Simulation summary

| Crystal | Space group | Method | Result | experiment |
|---|---|---|---|---|
| SnTi3 | Pm-3n | r2SCAN | D_calc 5.96 g cm⁻³; E_compound − E_competing phases -55 meV/atom; atomisation energy per atom 4.67 eV/atom; DOS at E_F 0.61 per eV per atom | SnTi3 (P63/mmc): density = 6 g/cm³ |
| CrTl5Cl8 | Cmmm | r2SCAN+U+rVV10 | net magnetic moment μ 0.00 μ_B/atom | - |
| barium pyrosulfate | Imm2 | HSE06 | atomic volume 17.7 A^3/atom | - |
| vanadium(II) fluoride | P42/mnm | spin-polarised G0W0@HSE06 | HSE06+G0W0 offset of the lowest empty d level above the conduction band minimum 1.68 eV | - |